Simulation summary

We ran DFT-r2SCAN on ordered Cd0.5Zn0.5S0.75Se0.25 [R3m, #160] and found that its hole mass (harmonic mean over directions) is 0.369 m_e. We ran PBEsol+U on NaTaO3 [Pm-3m, #221] (in the unit cell of NaUO3) (remark: doubtful) and found that its hole mass (harmonic mean over directions) is 1.947 m_e. When ordered PbS0.4Se0.2Te0.4 [C2/m, #12] is calculated with DFT-r2SCAN, the hole mass (harmonic mean over directions) is 0.163 m_e. We ran r²SCAN+D3(BJ) on C6H6N2O4S [Cc, #9] (remark: doubtful) and found that its hole mass (harmonic mean over directions) is 2.868 m_e. When C26H26S2 [P-1, #2] (at 2 gigapascals) is calculated with r²SCAN+rVV10 (remark: doubtful), the hole mass (harmonic mean over directions) is 1.394 m_e. When KAg2PCl6 [R3, #146] (biaxial ε_∥ = +1%, (0001) plane) is calculated with DFT-r2SCAN (remark: doubtful), the hole mass (harmonic mean over directions) is 2.484 m_e. We ran PBEsol+D3(BJ) on NaCdI3 [R-3, #148] (remark: doubtful) and found that its hole mass (harmonic mean over directions) is 1.057 m_e. When BiSbSe3 [Cc, #9] is calculated with revTPSS, the hole mass (harmonic mean over directions) is 0.557 m_e. We ran rev-vdW-DF2 on ordered WS0.75Se1.25 [Pm, #6] (biaxial ε_∥ = -1.6%, (001) plane) and found that its hole mass (harmonic mean over directions) is 0.919 m_e, its energy relative to the unstrained cell is 8.231 meV/atom and its mean in-plane stress, positive in tension is -4.212 GPa. When BaTiS4 [C2/c, #15] (biaxial ε_∥ = +1%, (100) plane) is calculated with DFT-r2SCAN (remark: doubtful), the hole mass (harmonic mean over directions) is 1.159 m_e. We ran DFT (LDA) on BaAl2TiO6 [R32, #155] and found that its hole mass (harmonic mean over directions) is 1.004 m_e. We ran DFT-r2SCAN on Pb2MgSn3S6 [C2/m] and found that its hole mass (harmonic mean over directions) is 0.169 m_e.